First-principles data

| Crystal | Space group | Case | Theory | Remark | Result |
|---|---|---|---|---|---|
| Rb2SeBr4 | I4/mmm | S substituting for Br, 1 in 16 | DFT-LDA | - | net magnetic moment of the simulation cell (spin only) 1 Bohr magnetons; largest on-site spin moment 0.468 Bohr magnetons |
| TiSnS4 | P2221, orthorhombic | Sn-site Al, 1 out of 4 | r2SCAN meta-GGA | - | net magnetic moment of the simulation cell (spin only) 0.998 Bohr magnetons; largest on-site spin moment 0.303 Bohr magnetons |
| 3R-gallium monoselenide | - | Ga-site vanadium (site 2 of 2), x_V = 12.5% | SCAN+rVV10 | - | net magnetic moment of the simulation cell (spin only) 2 Bohr magnetons; largest on-site spin moment 2.006 Bohr magnetons |
| In8PAs3Sb4 | Pmm2, orthorhombic | In-site Mg (site 8 of 8), 1 out of 16 | r2SCAN meta-GGA | doubtful | net magnetic moment of the simulation cell (spin only) 0.111 Bohr magnetons; largest on-site spin moment 0.025 Bohr magnetons |
| α-trisilicon tetranitride | - | Si-site Cd (site 2 of 2), 1 out of 12 | TM | doubtful: the moment doesn't fit the electron count, so bands are partly filled on this k-mesh | net magnetic moment of the simulation cell (spin only) 1.507 Bohr magnetons; largest on-site spin moment 0.342 Bohr magnetons |
| zinc orthosilicate | I-42d, tetragonal | Zn-site Fe, 1 out of 12 | DFT (PBEsol) | - | net magnetic moment of the simulation cell (spin only) 4.074 Bohr magnetons; largest on-site spin moment 3.347 Bohr magnetons |
| pyrochlore indium digermanate | - | Ge-site Au, 1 out of 8 | r2SCAN+D3(BJ)-ATM | - | net magnetic moment of the simulation cell (spin only) 1 Bohr magnetons; largest on-site spin moment 0.354 Bohr magnetons |
| BaGa2B2O7 | Cmcm, orthorhombic | neutral B vacancy defect, supercell size: 24 atoms | DFT (PBEsol) | - | net magnetic moment of the simulation cell (spin only) 1 Bohr magnetons; largest on-site spin moment 0.844 Bohr magnetons |
| Sc3InAl4N8 | Pm | neutral N vacancy (site 2 of 8), 48-atom cell | r2SCAN meta-GGA | - | net magnetic moment of the simulation cell (spin only) 1 Bohr magnetons; largest on-site spin moment 0.103 Bohr magnetons |
| weberite-type MgAg2GaF7 | - | F-site O (next to 1 Ga), 1 out of 28 | r2SCAN+D4 | - | net magnetic moment of the simulation cell (spin only) 1 Bohr magnetons; largest on-site spin moment 0.345 Bohr magnetons |
| ScMn6Sn6 | P6/mmm, hexagonal | Sn-site Sb (site 3 of 3), 1 out of 18 | BEEF-vdW | doubtful | net magnetic moment of the simulation cell (spin only) 37.29 Bohr magnetons |
| Y3InO6 | R-3, rhombohedral | In-site Zn (site 2 of 2), 1 out of 4 | DFT (PBEsol) | - | net magnetic moment of the simulation cell (spin only) 1 Bohr magnetons; largest on-site spin moment 0.105 Bohr magnetons |
| KFeSSe | P2, monoclinic | neutral Fe vacancy defect (site 2 of 2), supercell size: 48 atoms | MN15 | - | net magnetic moment of the simulation cell (spin only) 4 Bohr magnetons; largest on-site spin moment 3.581 Bohr magnetons |
| MoOBr4 | I4, tetragonal | neutral Br self-interstitial, supercell size: 30 atoms | rVV10 | doubtful: the moment doesn't fit the electron count, so bands are partly filled on this k-mesh | net magnetic moment of the simulation cell (spin only) 0.778 Bohr magnetons; largest on-site spin moment 0.189 Bohr magnetons |
| CuAlTe2 | I-42d | Hf substituting for Al, 10% Hf | MS0 | - | net magnetic moment of the simulation cell (spin only) 1 Bohr magnetons; largest on-site spin moment 0.571 Bohr magnetons |
| L12 VPd3 | - | vanadium-site In, 1 out of 8 | r2SCAN+D3(BJ)-ATM | doubtful | net magnetic moment of the simulation cell (spin only) 9.973 Bohr magnetons |
| CuAlSSe | Cc, monoclinic | Al-site Sn, 1 out of 10 | DFT (PBEsol) | doubtful: the moment doesn't fit the electron count, so bands are partly filled on this k-mesh | net magnetic moment of the simulation cell (spin only) 0.889 Bohr magnetons; largest on-site spin moment 0.129 Bohr magnetons |
| Cs2NbSBr5 | I4mm, tetragonal | S-site P, 1 out of 4 | DFT (PBEsol) | - | net magnetic moment of the simulation cell (spin only) 1 Bohr magnetons; largest on-site spin moment 0.307 Bohr magnetons |
| Sr7H12Br2 | P-6, hexagonal | neutral Br vacancy defect (23-fold site), supercell size: 63 atoms | DFT (PBEsol) | - | net magnetic moment of the simulation cell (spin only) 1 Bohr magnetons; largest on-site spin moment 0.015 Bohr magnetons |
| GeSi2 | Pmna, orthorhombic | Si-site Co (next to 4 Si), 1 out of 16 | BLYP | doubtful | net magnetic moment of the simulation cell (spin only) 0.127 Bohr magnetons; largest on-site spin moment 0.075 Bohr magnetons |
| YAgS2 | P212121, orthorhombic | Y-site Zr, x_Zr = 25% | HSE06 hybrid DFT | doubtful | net magnetic moment of the simulation cell (spin only) 0.333 Bohr magnetons; largest on-site spin moment 0.158 Bohr magnetons |
| tetragonal perovskite strontium hafnium oxide | - | Hf-site Sb, 1 out of 6 | DFT (PBEsol) | doubtful | net magnetic moment of the simulation cell (spin only) 0.249 Bohr magnetons; largest on-site spin moment 0.053 Bohr magnetons |
| PbAl2TiO6 | C2/c, monoclinic | neutral interstitial H, supercell size: 40 atoms | DFT-LDA | - | net magnetic moment of the simulation cell (spin only) 1 Bohr magnetons; largest on-site spin moment 0.231 Bohr magnetons |
| SrLaFeSnO6 | Pc, monoclinic | Sn-site Sb, 1 out of 4 | DFT (PBEsol) | not the ground state | net magnetic moment of the simulation cell (spin only) 19 Bohr magnetons; largest on-site spin moment 3.789 Bohr magnetons |